First-principles data

## rhombohedral LaAlO3 (space group R-3c, no. 167), Ti_{i} center
r2SCAN results
distance from the Ti atom to its nearest neighbour, O (charge +1): 2.00 Å
distance from the Ti atom to its nearest neighbour, O (charge 0): 2.02 Å

## ferroelectric LiTaO3, Ti_{i} center
r2SCAN results
remark: the guest may have taken a host atom's site
distance from the Ti atom to its nearest neighbour, O (charge +4): 1.90 Å
distance from the Ti atom to its nearest neighbour, O (charge +3): 2.00 Å
distance from the Ti atom to its nearest neighbour, O (charge +1): 2.06 Å
distance from the Ti atom to its nearest neighbour, O (charge 0): 2.08 Å

## B-Ta2O5 (space group C2/c, no. 15), Ti_{Ta} center
r2SCAN results
distance from the Ti atom to its nearest neighbour, O (charge -2): 1.85 Å
displacement of the Ti atom from the lattice site (charge -2): 0.02 Å

## ordered Hf0.5Zr0.5O2 (space group Cmmm, no. 65), Ti_{Hf} center
r2SCAN results
remark: this charge state isn't settled
distance from the Ti atom to its nearest neighbour, O (charge +1): 1.86 Å
displacement of the Ti atom from the lattice site (charge +1): 0.19 Å

## ZnInGaO4 (space group R3m, no. 160), Ti_{Zn} center
HSE06 results
distance from the Ti atom to its nearest neighbour, O (charge +2): 1.84 Å
displacement of the Ti atom from the lattice site (charge +2): 0.06 Å

## orthorhombic PbZrO3, Ti_{Zr} center
r2SCAN results
remark: this charge state isn't settled
distance from the Ti atom to its nearest neighbour, O (charge -3): 1.98 Å
displacement of the Ti atom from the lattice site (charge -3): 0.02 Å

## B-Nb2O5 (space group C2/c, no. 15), Ti_{i} center
DD-RSH-CAM results
remark: this charge state isn't settled
distance from the Ti atom to its nearest neighbour, O (charge +4): 1.83 Å
distance from the Ti atom to its nearest neighbour, O (charge +3): 1.93 Å
distance from the Ti atom to its nearest neighbour, O (charge +2): 1.94 Å

## tetragonal ZrO2, Ti_{i} center
r2SCAN results
remark: this charge state isn't settled
distance from the Ti atom to its nearest neighbour, O (charge +2): 2.08 Å
distance from the Ti atom to its nearest neighbour, O (charge +1): 2.13 Å
distance from the Ti atom to its nearest neighbour, O (charge 0): 2.15 Å

## rhombohedral YOF, Ti_{Y} center
r2SCAN results
distance from the Ti atom to its nearest neighbour, O (charge +1): 1.86 Å
displacement of the Ti atom from the lattice site (charge +1): 0.51 Å
distance from the Ti atom to its nearest neighbour, O (charge 0): 1.96 Å
displacement of the Ti atom from the lattice site (charge 0): 0.33 Å
distance from the Ti atom to its nearest neighbour, O (charge -1): 2.24 Å
displacement of the Ti atom from the lattice site (charge -1): 0.06 Å

## hexagonal La2O3 (space group P-3m1, no. 164), Ti_{La} center
r2SCAN results
remark: this charge state isn't settled
distance from the Ti atom to its nearest neighbour, O (charge -1): 1.94 Å
displacement of the Ti atom from the lattice site (charge -1): 0.91 Å

## C-type Y2O3, Ti_{Y} center, 8a site, CN = 6 (O), d_avg = 2.28 Å
DD-RSH-CAM results
remark: this charge state isn't settled
distance from the Ti atom to its nearest neighbour, O (charge -3): 2.05 Å
displacement of the Ti atom from the lattice site (charge -3): 0.03 Å

## ceria (CeO2) (space group Fm-3m, no. 225), Ti_{i} center
HSE06 results
remark: this charge state isn't settled
distance from the Ti atom to its nearest neighbour, O (charge +5): 1.82 Å
distance from the Ti atom to its nearest neighbour, O (charge +4): 1.85 Å
distance from the Ti atom to its nearest neighbour, O (charge +2): 2.23 Å